Simulation summary

orthorhombic Sc5Si2Bi (space group No. 69), zinc dopant on a silicon site (Zn_Si), sublattice concentration 1/8 / rev-vdW-DF2 (remark: doubtful: it includes the strain energy of another functional's geometry) / substitutional energy: 1.1 eV
Sr2Mg3GaSn4 (space group P-4m2), neutral Sr-on-Mg antisite (5-fold site), 30-atom cell / HSE / DOS within ~0.4 eV of EF: 0.215 states/eV per atom
tetragonal CaGa2SiN4 (space group No. 121), (100) facet, 12.3-Å-thick slab / r²SCAN / computed band gap Eg: 0.7 eV
Y6In2CO (space group Fm-3m), neutral In-on-Y antisite, 30-atom cell, from the pure elements / GGA-PBEsol / energy of formation: 1.8 eV
monoclinic Ca3Ag2Al9 (space group No. 12), germanium dopant on an aluminum site (Ge_Al) (8-fold site), sublattice concentration 1/18 / r²SCAN / cell length a: 13.45 angstrom / cell parameter along the b axis: 10.09 angstrom / c: 4.409 angstrom / average nearest-neighbor distance at the 8-coordinate dopant site: 2.951 angstrom / volumetric strain based on volume per atom: 0.898 %
triclinic RhNi3Ag2 (space group No. 1) / GGA-PBEsol / ρ: 10.46 g/cm³
rhombohedral CaCu3S3 (space group No. 148), barium dopant on a calcium site (Ba_Ca), sublattice concentration 1/8 / r²SCAN / cell length a: 6.618 angstrom / c: 20.20 angstrom / average nearest-neighbor distance at the 6-coordinate dopant site: 3.002 angstrom / volumetric strain based on volume per atom: 2.042 %
rhombohedral Cd6S4SeTe (space group No. 146) / GW (G0W0 from PBEsol) / computed widest band gap in the vicinity of the Fermi level: 1.428 eV / computed HOMO-LUMO energy gap ΔEHL: 1.428 eV
tetragonal La2Ir4GeSi3 (space group No. 115), neutral interstitial iridium (Ir_i), 30-atom supercell / HSE / DOS within ~0.4 eV of EF: 0.321 states/eV per atom
rhombohedral CsRb2Au3As2 (space group No. 166), neutral cesium on the rubidium site (Cs_Rb), 32-atom supercell / HSE / computed widest band gap in the vicinity of the Fermi level: 1.767 eV / computed HOMO-LUMO energy gap ΔEHL: 1.767 eV
orthorhombic In4Ga4As5Sb3 (space group No. 38), lead dopant on an indium site (Pb_In) (next to 3 As and 1 Sb), 12.5% Pb doping / HSE / computed HOMO-LUMO energy gap ΔEHL: 0.000 eV
trigonal NbW3S7Te (space group No. 156), nitrogen dopant on a sulfur site (N_S) (site 4 of 7), sublattice concentration 1/21 / SevenNet-0 (machine-learned potential) (remark: doubtful: it includes the strain energy of another functional's geometry) / substitutional energy: 2.9 eV
monoclinic Y8FeGa2 (space group No. 12), (100) facet, 8.5-Å-thick slab / r²SCAN / work function Φ: 3.1 eV
tetragonal RbAuC2 (space group No. 123), (110) facet, 15.8-Å-thick slab / HSE / average nearest-neighbor distance: 1.925 angstrom / slab thickness between the outermost nuclei: 12.87 angstrom / smallest interatomic separation: 1.235 angstrom
monoclinic TaNbN (space group No. 11), (010) facet, 9.3-Å-thick slab / HSE / DOS within ~0.2 eV of EF: 0.330 states/eV per atom
monoclinic AgZnGaTe3 (space group No. 8) / SCAN (remark: doubtful: it includes the strain energy of another functional's geometry) / heat of formation: -0.3 eV/atom
trigonal TiTa3Mn8 (space group No. 156) / PBEsol+DMFT / maximum long-time d-shell magnetic moment in the paramagnetic phase: 0.647 Bohr magnetons / max. d-shell μ_inst: 2.092 Bohr magnetons
tetragonal ordered LaIn0.5Ga0.5 (space group No. 123), (110) facet, 10.7-Å-thick slab / optB88-vdW / work function Φ: 3.1 eV
CsRbNiCl5 (space group Imm2) / SOGGA / bulk modulus B0: 12 GPa
AuNi5Se8 (space group F-43m), neutral Ni vacancy (4-fold site), 28-atom cell / r²SCAN / mean radial displacement of the defect's first coordination shell (positive outward): 0.121 angstrom / maximum host-atom displacement: 0.123 angstrom
cubic Ta2NbRu (space group No. 225) / HSE / DOS within ~0.4 eV of EF: 0.585 states/eV per atom
tetragonal Ta3Mo2Cr3N4 (space group No. 99), neutral molybdenum on the chromium site (Mo_Cr) (14-fold site), 48-atom cell, chemical potentials of the pure elements / r2SCAN+rVV10 / energy of formation: 0.1 eV
orthorhombic Ca3MnN4 (space group No. 31), sodium dopant on a calcium site (Na_Ca) (site 1 of 2), sublattice concentration 1/12 / r²SCAN / DOS within ~0.4 eV of EF: 0.264 states/eV per atom / spin polarization near the Fermi level: 92.91 % / total magnetic moment per cell: 3 Bohr magnetons / largest on-site spin moment: 0.820 Bohr magnetons
hexagonal Ti5Sn3 (space group No. 193) / HSE03 / DOS within ~0.4 eV of EF: 0.597 states/eV per atom